DFT results

According to r2SCAN+rVV10, the band of the S-H stretch of SH bonded to three Zn (2 modes per cell) on zinc-blende ZnS(110) slab bearing two intact H2S, one SH and one H for every three surface Zn atoms (computational cell 1.2 nm² in area) has an average bond length for the stretching mode of 1.350 Å and an axial component of the bond's Cartesian interatomic force constant of 23.5 eV/Å².
At the r2SCAN+rVV10 level, the F_O defect at the (11-20) 180° domain wall in R3c LiNbO3 (Y wall, defect charge +1, fractional position (0.875, 0.25, 0.625) in the non-polar parent's rhombohedral cell, areal density one defect per 82 Å²) (remark: not checked against measurements; uncorrected for its images' field, which can attract the wall) shows an activation energy of the single wall step that crosses the defect, taken in the easier direction of 0.080 eV, an energy barrier for the domain wall to step through the defect in the harder direction of 0.101 eV, an overall migration barrier of the domain wall past the defect in the easier direction of 0.274 eV and a highest overall energy barrier for domain-wall motion past the defect in the harder direction of 0.313 eV.